| crystal | space group | system | method | result |
|---|---|---|---|---|
| delafossite CuLaO2 | - | Lu(La), sublattice concentration 1/8 | hybrid DFT (HSE06) | theoretical largest spacing between adjacent energy levels near the Fermi level 3.820 eV; theoretical electronic gap between occupied and empty levels 3.820 eV |
| RuLi3O4 | P2/c, No. 13 | - | BEEF-vdW | maximum site-projected spin moment 1.810 μ_B |